DFT results

r2SCAN+rVV10 gives a P atom (bonded to 3 H, and to Rh of the surface) of intact adsorbed PH3 on pristine rhodium (111) substrate (adsorption density 1.01 nm⁻²) (remark: at best metastable, as a reacted form is lower) a bond length P-H of 1.41 Å, a bond length P-Rh (to the surface) of 2.19 Å and a height above the adsorbate-free surface's top heavy atom of 2.4 Å.
PBEsol on HSE06 geometries gives O on C's site next to interstitial H in 4H-SiC in P63mc (4H polytype, charge 0, spin 1/2, on the quasi-cubic site of C, about C1 symmetry, nucleus: H with 2 Si at 1.55 to 1.74 Å, part of the defect, 1.74 Å from the atom with the most spin) (remark: this charge is never the stable one) an isotropic ¹H hyperfine coupling a of -23.9 MHz, an axial ¹H hyperfine coupling b (A∥ = a + 2b) of 13.4 MHz and a net spin on the atom (in its Voronoi cell) of 0.075 electrons.
HSE06 on r2SCAN geometries gives a Ga atom (bonded to 4 O at 1.82 to 1.86 Å) in low-density non-crystalline InGaZnO<sub>4</sub> (mass density 5.24 g/cm³) (no defects, quench #3) (remark: such values missed their lab check; a learned potential made the glass) a quadrupole coupling C_Q of ⁷¹Ga of -16.1 MHz.
RPBE on rescaled r2SCAN geometries gives an unsupported (110) film with a thickness of 0.68 nm, made of tungsten disilicide in I4/mmm (slab of 3 atomic layers, ordered Cl adlayer (5.6 atoms/nm²) on the top surface) (remark: this method missed its lab check on elements' work functions) a work function (mean of the top and bottom faces) of 4.99 eV.
PBE0-D3(BJ)//ωB97X-D3(BJ) gives the gas-phase ion-pair formation e⁻ + InMe2(OMe) → InMe(OMe)⁺ + CH3⁻ + e⁻ (remark: not checked against measurements) a thermochemical threshold energy at 0 K of 9.18 eV.
RPBE//r2SCAN+rVV10 gives the reaction H* + H* → H2(g) (recombinative desorption) at the two atoms of one dimer (Si-H and Si-H) on otherwise clean Si(001)-2×1 with in-plane strain ε∥ = −1.5% (periodic surface cell, 2.29 nm²) (remark: r2SCAN+rVV10 missed its lab check on barriers) an activation barrier of 2.31 eV and a reverse barrier (from the adsorbed products) of 0.66 eV.
HSE06+rVV10 on r2SCAN+rVV10 geometries gives individual Rh atom on a free-standing 1H-MoTe<sub>2</sub> membrane with a single-atom Mo vacancy (remark: not checked against measurements; a trap on the path costs more to leave; leaving the opening costs more) a barrier to pass through the sheet from where it lands of 0.73 eV.
ωB97X-D3(BJ) gives the protonolysis reaction SiH<sub>3</sub>N(CH<sub>3</sub>)<sub>2</sub>(g) + CH<sub>3</sub>OH(g) → SiH<sub>3</sub>OCH<sub>3</sub>(g) + HN(CH<sub>3</sub>)<sub>2</sub>(g) a reaction entropy at 298 K and 1 bar of 2.6 J/(mol K) and a zero-point contribution to the reaction enthalpy of 2.8 kJ/mol.
r2SCAN+rVV10 predicts that a P4mm PbTiO<sub>3</sub>(001) slab between two MoO<sub>2</sub>-terminated SrMoO<sub>3</sub>(001) electrodes held at the same potential (ferroelectric thickness 17 cation layers, PbO terminal planes, cubic perovskite SrMoO<sub>3</sub> contacts strained to match the film, ideally abrupt interfaces, one domain) (remark: not checked against measurements) has a lower principal strain of the electrode to fit the film (positive if tensile) of -2.6 % and a higher principal strain of the electrode to fit the film (positive if tensile) of -2.6 %.
HSE06 on r2SCAN geometries predicts that a Zn atom (bonded to 3 O and 1 H; to 4 O without the defect; 1.65 Å from the defect) at an O vacancy holding two H (charge 0; as two H on metals; the missing O was bonded to 1 In and 3 Zn; nearest metals Zn at 2.1 Å, Zn at 2.1 Å, Zn at 2.3 Å, In at 2.3 Å and Zn at 3.2 Å) in amorphous In-Zn oxide (In:Zn = 1:3) (remark: such values missed their lab check; a learned potential made the glass) has a quadrupole coupling C_Q of ⁶⁷Zn of 11.6 MHz.
RPBE//r2SCAN+rVV10 gives the reaction O-Hf(NEtMe)3* → O-HfH(NEtMe)2* + MeN=CHMe (β-hydride elimination; following O-H* + Hf(NEtMe)4 → O-Hf(NEtMe)3* + HNEtMe; the grafted Hf is bonded to two O of the surface) on monoclinic HfO<sub>2</sub>(-111) with hydroxyl coverages of 2.3 OH/nm² (terminal) and 2.3 OH/nm² (bridging) (periodic surface cell, 1.31 nm²) (remark: not checked against measurements) an activation barrier of 2.10 eV, a reverse barrier (from the adsorbed products) of 0.35 eV and an overall barrier (largest rise from any state to a later one, desorption included) of 2.10 eV.
DFT (r2SCAN) predicts that Zr substituting for Al at the (111) superlattice intrinsic stacking fault (SISF) in scandium trialuminide in Pm-3m (R = 1/3[-1-12]) (remark: not checked against measurements) has a segregation energy (on the site nearest the fault plane, negative if bound) of -0.152 eV, a segregation energy (on the lowest site near the fault, negative if bound) of -0.236 eV and a change in the fault energy per 1% of sites (estimated for a dilute random solution) of -20.0 mJ/m².
r2SCAN on HSE06 geometries predicts that P on the Si site (P<sub>Si</sub>) in sinoite (disilicon dinitride oxide) (charge 0, spin 1/2, about C1 symmetry, nucleus: N with 1 P at 1.70 Å and 2 Si at 1.73 to 1.75 Å, 1.7 Å from the atom with the most spin) (remark: this charge is never the stable one) has a quadrupole coupling eQVzz/h of ¹⁴N of -2.94 MHz and a net spin on the atom (in its Voronoi cell) of 0.045 electrons.
RPBE//rev-vdW-DF2 gives the surface reaction CH<sub>3</sub>NH<sub>2</sub>_ads → CH<sub>3</sub>_ads + NH<sub>2</sub>_ads over Ir(111) (remark: not checked against measurements) a reaction energy (each species adsorbed separately) of 0.35 eV.
HSE06 on r2SCAN+rVV10 cells gives the amorphous form of LaAlO<sub>3</sub> (remark: a learned potential made the glass) a calculated gap with tail states of 5.20 eV.
a mean-field microkinetic model on r2SCAN+rVV10//rev-vdW-DF2 (worse than guessing on published processes) predicts that thermal ALD of IrSi on Si-terminated IrSi(011) (axes b < a < c) from IrCp(CO)2, then SiH4, then H2 (doses: 10 Pa for 2 s then 100 Pa for 10 s then 100 Pa for 10 s, with 5 s purges) (remark: this model missed its lab check; growth from the precursor alone may be false; the precursor already loosens a ligand as it lands; the model has no sink for the precursor's carbon, so any that stays limits growth; no growth of IrSi, with solid SiC favoured; that may be false, as this functional puts deposition too far uphill; not yet steady) has a net Ir growth per cycle (100 °C) of 0.00 atoms/nm² and a net Si growth per cycle (100 °C) of 0.00 atoms/nm².
LAK on r2SCAN geometries predicts that an O vacancy (charge +1; the missing O was bonded to 2 In and 1 Zn; nearest metals In at 1.5 Å, In at 2.5 Å, Zn at 2.7 Å, Ga at 3.2 Å and In at 3.5 Å) in amorphous multicomponent oxide with In, Ga and Zn cations in a mole ratio of 3:1:1 (remark: not checked against measurements; a learned potential made the glass; this form is never the stable one in HSE06) has a standard deviation of the whole ESR pattern from In, Ga and H hyperfine splittings of 698.8 mT, a standard deviation of the whole ESR pattern from In, Ga and H hyperfine splittings (without the nucleus that adds most) of 12.5 mT and a participation ratio of the spin (as a share of a cell of about 170 atoms) of 0.027.
rev-vdW-DF2 predicts that the step NiCl* + H* ⟶ HCl* + Ni* on the mixed Ni/Si-terminated NiSi(111) slab (remark: this method puts whole depositions too far uphill) has a reaction energy (each species adsorbed separately) of 1.72 eV.
LAK on r2SCAN geometries gives an O atom (bonded to 1 In and 3 Zn; 2.85 Å from the defect) at an O vacancy (charge +2; the missing O was bonded to 3 In and 1 Zn; nearest metals Zn at 2.1 Å, In at 2.5 Å, In at 2.8 Å, In at 2.9 Å and Zn at 3.2 Å) in amorphous multicomponent oxide with In, Ga and Zn cations in a mole ratio of 5:1:3 (remark: such values missed their lab check; a learned potential made the glass; includes a lasting rearrangement of the glass; the sign means little, as η is near 1) a quadrupole coupling C_Q of ¹⁷O of -1.80 MHz.
LAK + defect scattering theory gives Cu on the Si site (Cu<sub>Si</sub>) in tantalum disilicide in P6<sub>2</sub>22 (remark: not checked against measurements) a residual resistivity in the dilute limit (averaged over directions) of 28.9 μΩ cm per at.%.
DFT (LDA) gives polar orthorhombic Hf<sub>0.5</sub>Zr<sub>0.5</sub>O<sub>2</sub> (space group 29) with cation-site Dy at 12.5% and compensating O vacancies on 3.12% of the O sublattice (unstressed, disorder represented by a single Hf<sub>14</sub>Zr<sub>14</sub>Dy<sub>4</sub>O<sub>62</sub> quasirandom cell) (remark: not checked against measurements) a Hill bulk modulus of 223 GPa and a Hill shear modulus of 90 GPa.
B3LYP-D4/C-PCM with no outer waters predicts that the monoanion [SbF<sub>4</sub>(OH)<sub>2</sub>]⁻ in water solution (singlet state, octahedral geometry) has a highest harmonic wavenumber of 3758 cm-1.
harmonic transition-state theory on RPBE//rev-vdW-DF2 gives the reaction NH3* → NH2* + H* on Pt(111) a log10 of the forward rate constant in s⁻¹ (200 °C) of -0.6, a log10 of the forward rate constant in s⁻¹ (300 °C) of 1.7, a log10 of the forward rate constant in s⁻¹ (400 °C) of 3.3, a log10 of the backward rate constant in s⁻¹ (300 °C, per site at unit coverages) of 8.1 and a log10 of the reaction probability per collision from the gas (300 °C) of -9.1.
HSE06 ΔSCF gives a Si atom (bonded to 3 Si at 2.39 to 2.44 Å; 0.0 Å from the defect's centre; 0.2 Å into the Si from the Si/SiO2 interface at the channel's upper face) at a Si dangling bond (backed by three Si) (charge -1; 0.2 Å into the Si from the Si/SiO2 interface at the channel's upper face) in a stack of HfO2/SiO2 on Si(001) (remark: atoms' shifts narrowly missed their lab check; one small model of the interface; the frozen core made Si's shifts 12% too large in test molecules) a core-level Si 2p binding-energy shift (relative to the same atom without the defect) of -1.50 eV.